Task: estimate the DFT-r2SCAN result for barium hexafluorostannate (space group R-3).
Answer: effective mass of electrons 0.78 m_e

Task: estimate the DFT-PBEsol result for Cd4SnGeSi2N8 (space group P1) (with the lattice vectors of Zn4SnGeSi2N8).
Answer: effective mass of electrons 0.25 m_e

Q: What does r2SCAN+D3(BJ) give for gamma-silicon nitride (-0.75% (001) biaxial strain)?
A: The effective mass of electrons is 0.38 m_e.
Measurements on Si3N4 (amorphous) find an electron mass of 0.5 m_e (film, approximate value).

Task: estimate the PBE+D3(BJ) result for CdSnMgO3 (space group P4mm) (at 6 gigapascals) (remark: doubtful).
Answer: effective mass of electrons 0.40 m_e

Task: estimate the SCAN result for HfTi3O8 (space group Pm).
Answer: effective mass of electrons 1.75 m_e

Task: estimate the DFT-PBE result for BaCaZr2O6 (space group Cmcm).
Answer: effective mass of electrons 0.67 m_e

Q: What does DFT-PBEsol give for SiO2 (space group P6222) (-3.6% uniaxial strain along [1-100], other dimensions held)?
A: The effective mass of electrons is 0.53 m_e.
Experimentally, SiO2 (amorphous) has an electron mass of 0.5 m_e (film, tunnelling effective mass, thermally grown thin oxide, Fowler-Nordheim tunnelling).

Task: estimate the WC result for Rb3Bi (space group Fm-3m) (at 2 gigapascals).
Answer: effective mass of electrons 0.09 m_e

Task: estimate the DFT-r2SCAN result for LaScO3 (space group P3m1) (at 4 GPa).
Answer: effective mass of electrons 1.05 m_e

Task: estimate the GFN1-xTB (tight binding) result for GeSi7 (space group R3m) ((0001) in-plane biaxial strain of -2.25%, no out-of-plane cell relaxation).
Answer: effective mass of electrons 0.32 m_e

Task: estimate the DFT-PBE result for ZrTi3O8 (space group Immm) (-1% biaxial strain in the (001) plane).
Answer: effective mass of electrons 0.96 m_e

Task: estimate the DFT-PBE result for TaNb2VO10 (space group P-4) (-3.6% biaxial strain in the (001) plane, other dimensions held) (remark: doubtful).
Answer: effective mass of electrons 1.23 m_e

Task: estimate the rev-vdW-DF2 result for SnZnO2 (space group Cmc2_1) (at 1 gigapascals).
Answer: effective mass of electrons 0.23 m_e

Task: estimate the DFT (LDA) result for KBiSn2O6 (space group Amm2) (+2% uniaxial strain along [010]).
Answer: effective mass of electrons 0.31 m_e

Q: What does DFT-PBE give for Lu3CuS3Te2 (space group P-62m) (-1.5% (10-10) biaxial strain)?
A: The effective mass of electrons is 0.53 m_e.

Q: What does DFT-r2SCAN give for Sr2ScNbO6 (space group I4/m) (-1.5% uniaxial strain along [100]) (remark: doubtful: the result may have an error that comes from the set-up or the analysis)?
A: The effective mass of electrons is 0.81 m_e.